{"formula": "alpha-aluminium oxide", "case": "(F_O–La_Al) defect complex, charge -1, atom: O with 3 Al at 1.83 to 1.86 Å, 1 F at 2.22 Å and 1 La at 2.59 Å, 2.2 Å from the defect", "xc": "r2SCAN ΔSCF", "remark": "such values missed their lab check", "O 1s core-level shift relative to the perfect crystal [eV]": -1.33, "initial-state contribution to the O 1s core-level shift relative to the perfect crystal [eV]": -1.25, "final-state relaxation contribution to the O 1s BE shift from the perfect-lattice value [eV]": -0.08}
{"formula": "monolayer MoS2, with one top S in 16 missing", "case": "reaction AlMe3 → AlMe2* + Me* (dissociative adsorption), surface supercell of 1.40 nm²", "xc": "r2SCAN+rVV10", "remark": "the path was followed in a higher electronic state", "d_Al-S (new bond, final state) [Å]": 2.50, "d_C-Mo (new bond, final state) [Å]": 2.30}
{"formula": "added Ag atom in a-HfO₂", "case": "q = -1, EF = Eg/2 above the VBM, average of the lowest-energy sites of all cells", "xc": "PBEsol on r2SCAN geometries", "remark": "not checked against measurements; a learned potential made the glass; an electronic state is unsure; the glass settled further in some cells", "incorporation energy with respect to bulk Ag [eV]": 2.88, "dissolution energy with respect to a free Ag atom [eV]": -0.20}
{"formula": "dangling bond of Ge3≡Ge• type near the Ge(001)/GeO₂ interface", "case": "1.5 Å into the Ge from interface 2, total charge -1, reaction: Ge-H → bare Ge + H in a nearby bond", "xc": "r2SCAN + transition-state theory with a kT/h prefactor", "remark": "one path at one site in one model; the bonds that change differ from those named; the products have a lower arrangement; not checked against measurements", "log10 of the reverse-reaction rate per second with zero-point vibrational energy correction, 125 °C": 10.3, "log10 of the reverse-reaction rate per second with zero-point vibrational energy correction, 400 °C": 11.6}
{"formula": "reaction AlCl* → Al* + Cl* on Al/Cu-terminated θ-CuAl2(101)", "xc": "harmonic transition-state theory on optB88-vdW//rev-vdW-DF2", "remark": "the same calculation in rev-vdW-DF2 missed its lab check on barriers", "log10 of the forward rate coefficient in s⁻¹ at 200 °C": 7.9, "log10 of the forward rate coefficient in s⁻¹ at 300 °C": 8.7, "log10 of the forward rate coefficient in s⁻¹ at 400 °C": 9.2, "log10 of the reverse rate coefficient in s⁻¹ per surface site at 300 °C, for unit coverages of the reacting species": 9.2, "log10 γ at 300 °C, γ = reaction probability per gas-surface collision": 0.0}
{"formula": "hydroxylated m-HfO₂(001) slab with 7.6 bridge-bonded OH per nm² of surface", "case": "C atom (in C4HF6; bonded to H, F and 2 C) of reacted hexafluorobutadiene (turned into C4HF6 (with H from the slab, on Hf and O)), 0.95 nm⁻² coverage", "xc": "r2SCAN ΔSCF on r2SCAN+rVV10 geometries", "remark": "not checked against measurements; other products may be lower", "C 1s XPS binding-energy shift vs. the C with 2 C and F neighbors in gas-phase C₄F₆ [eV]": -1.22, "initial-state part of the C 1s shift (relative to C bonded to 2 C and F in gaseous C4F6) [eV]": 0.01, "final-state (screening) part of the C 1s shift (relative to C bonded to 2 C and F in gaseous C4F6) [eV]": -1.23}
{"formula": "Si(111) terminated with 1 ML F (one per top Si atom) and carrying an extra 10.4 F/nm²", "case": "reaction F(g) → F(surface), cell area 1.15 nm²", "xc": "RPBE//r2SCAN+rVV10", "remark": "r2SCAN+rVV10 missed its lab check on metals; a rebuilt layer, which a real surface needn't reach", "mean reaction energy between zero coverage and this coverage [eV]": -4.56}
{"formula": "silicon-rich a-SiN:H ([H] = 13 at.%, cell composition Si₅₂N₅₆H₁₆)", "case": "one HF molecule, guest stationary in the most stable position of one cell, its centre 2.29 Å from the nearest atom of the empty glass, nearest guest–host pair H–N at 1.62 Å", "xc": "r2SCAN+rVV10", "remark": "the glass is a bond-switching model; for the intact gas, which may also react with the glass", "highest harmonic eigenfrequency of the guest with the glass immobilised [cm⁻¹]": 2750, "2nd highest harmonic frequency of the guest (host atoms fixed) [cm⁻¹]": 970, "harmonic wavenumber ν̃ of the 3rd highest guest mode in a rigid glass matrix [cm⁻¹]": 950, "guest harm. vib. freq. (4th highest, glass fixed) [cm⁻¹]": 230, "guest harm. vib. freq. (5th highest, glass fixed) [cm⁻¹]": 120, "guest harm. vib. freq. (6th highest, glass fixed) [cm⁻¹]": 100}
{"formula": "a-Al₂O₃ on a-In₃GaZn₂O₈", "case": "O atom (bonded to 1 H at 0.99 Å, 1 Al at 1.75 Å and 1 In at 2.17 Å; bonded to the added H; 0.7 Å into the amorphous In3GaZn2O8 from the interface) at an O vacancy with added H (charge +3; 1.2 Å into the amorphous In3GaZn2O8 from the interface) in a stack", "xc": "HSE06 ΔSCF", "remark": "atoms' shifts narrowly missed their lab check; one small model of the interface; includes a wider rearrangement of the stack; atoms move off their sites; the passivant doesn't stay bonded at the defect", "O 1s BE shift vs. the same atom without the defect [eV]": 2.73}
{"formula": "ZnO (zinc(II) oxide)", "case": "Os_Zn center, charge +1, spin 3/2, about Cs symmetry, nucleus: O with 3 Zn at 1.95 to 1.97 Å and 1 Os at 2.25 Å, 2.25 Å from the atom with the most spin", "xc": "DD-PBE0 on HSE06 geometries", "remark": "the ground state is unsure", "isotropic ¹⁷O hyperfine constant A_iso [MHz]": -41.7, "anisotropic part b of the ¹⁷O hyperfine interaction (A∥ = a_iso + 2b) [MHz]": -5.18, "¹⁷O nuclear quadrupole coupling e²Qq/h [MHz]": 1.38, "spin-up minus spin-down electron count in the atom's Voronoi cell [electrons]": 0.167}
{"formula": "CHCHCHCHC* → CHCHC* + C₂H₂* on the Si/Ti-terminated C54-TiSi₂(131) surface, indexed with a < b < c", "xc": "r2SCAN+rVV10//rev-vdW-DF2", "remark": "not checked against measurements", "surface reaction energy ΔE, each adsorbate in its own cell [eV]": -0.13}
{"formula": "a-InGaO (In:Ga = 2:1)", "case": "Ga atom (bonded to 4 O; 3.10 Å from the defect) at an O vacancy with one H 4.1 Å away (charge -1; as H on metal; the missing O was bonded to 1 In and 2 Ga; the metals nearest to the vacant site are In at 1.6 Å, In at 1.6 Å, In at 2.9 Å, In at 3.2 Å and Ga at 3.5 Å)", "xc": "LAK on r2SCAN geometries", "remark": "such values missed their lab check; a learned potential made the glass; metals trap two of the electrons, and in HSE06 such forms are almost never as stable as charge +1", "quadrupole interaction constant C_Q of the ⁷¹Ga nucleus [MHz]": 15.8}
{"formula": "amorphous In-Ga-Zn oxide (In:Ga:Zn = 1:3:2)", "case": "O atom (bonded to 1 In, 1 Ga and 1 Zn; 2.86 Å from the defect) at an O vacancy (charge 0; the missing O was bonded to 2 Ga and 1 Zn; nearest metals Ga at 1.5 Å, Ga at 1.6 Å, Zn at 1.9 Å, Ga at 3.5 Å and Zn at 3.5 Å)", "xc": "LAK on r2SCAN geometries", "remark": "such values missed their lab check; a learned potential made the glass", "C_Q(¹⁷O) [MHz]": -2.98}
{"formula": "short-circuited VN(111)/wz-Ga₀.₆₇Sc₀.₃₃N(0001)/VN(111) heterostructure with each electrode terminated by its V plane", "case": "8 cation planes thick, ordered alloy with zigzag chains of the rarer cation, rock-salt VN strained to fit the film, single domain, at the interface that the polarization points toward", "xc": "r2SCAN+rVV10", "remark": "not checked against measurements; an interface reacted; the film reconstructed here", "d_int (last cation plane of the film to first plane of the electrode) [Å]": 2.47, "interface-plane rumpling on the electrode side [Å]": 0.07, "area-normalized Bader charge of the adjacent half-electrode [e/nm²]": 9.95, "⟨q_Bader⟩ of the film's outermost N atoms [e]": -1.54, "maximum height of the film's N atoms above its outermost cation plane [Å]": 1.29}
{"formula": "reaction Co(CH3CH(CH2)NC(CH3)NCH(CH3)CH3)* → Co* + CH3CH(CH2)NC(CH3)NCH(CH3)CH3* on Co/Si-terminated CoSi(100) precovered with 15.4 Si per nm²", "case": "A = 1.56 nm²", "xc": "rev-vdW-DF2", "remark": "this method missed its lab check on clean surfaces' barriers; the surface itself rearranges; the layer is metastable; it binds differently on the clean surface; the clean surface's cell may differ in width", "ΔETS relative to the clean surface (gas-phase reference for both) [eV]": -1.06}
{"formula": "m-phase HfO₂(001) contacted on both sides by Ti₃AlC(001)", "case": "O atom (bonded to 1 Si at 1.67 Å and 2 Hf at 2.13 to 2.24 Å; bonded to the added Si; 4.4 Å into the monoclinic HfO2(001) from the electrode's outer plane) at Si on Hf's site (2.9 Å into the monoclinic HfO2(001) from the electrode's outer plane) in a stack", "xc": "LAK ΔSCF on r2SCAN geometries", "remark": "atoms' shifts narrowly missed their lab check; one small model of the interface; the stack's own moments are left out; the oxide's binding energies are probably too high", "O 1s BE (vs. EF, calibrated to one measured line) [eV]": 532.69}